DFT results

When the reaction N-H* + Ga(NMe2)3 → N-Ga(NMe2)2* + HNMe2 (first ligand exchange) on GaN(10-10), outermost Ga atoms each bonded to one NH₂, outermost N atoms each bonded to one H (0.99 nm² surface cell) is calculated with r2SCAN+rVV10 (remark: not checked against measurements), the adsorption energy before reaction (negative if bound) is -1.37 eV, the reaction energy (from the separated reactants to the separated products) is 0.52 eV, the reaction energy (from the separated reactants to the separated products, at the best site found) is -1.23 eV, the reaction energy (from the separated reactants to the adsorbed products, before desorption) is -0.84 eV and the desorption energy of the gaseous product is 1.36 eV.
When the Si–O bond-breaking reaction of water with Si(OSiH₃)₃-OH (a cluster mimicking SiO₂) promoted by aqueous ethane-1,2-diamine (microsolvated by 3 extra waters, 1 mol/L etchant, associative route) is calculated with ωB97M-V/SMD//B3LYP-D4 (remark: this method missed its lab check), the electronic energy of the third intermediate relative to the separated reactants (adduct) is -38.8 kJ/mol, the electronic energy of the fourth transition state relative to the separated reactants (Si-O breaks and H transfer) is -28.1 kJ/mol and the electronic energy of the product complex relative to the separated reactants is -62.8 kJ/mol.
We ran PBE0-D3(BJ)//ωB97X-D3(BJ) on the gas-phase dissociation CoCp(C2Me2) → CoCp + MeC≡CMe (C2Me2: 2-butyne) (remark: not checked against measurements; a ground state's spin is unsure) and found that its bond dissociation energy at 0 K is 2.09 eV.
We ran ωB97M-V//ωB97X-D3(BJ) on the reactant complex of the gas-phase protolysis Sc(Me-amd)Cp2 + HCl → Sc(Me-amd)CpCl + CpH (singlet; Me-amd: N,N'-dimethylacetamidinate) (remark: not checked against measurements) and found that its enthalpy at 298 K relative to the separated reactants is -33.9 kJ/mol.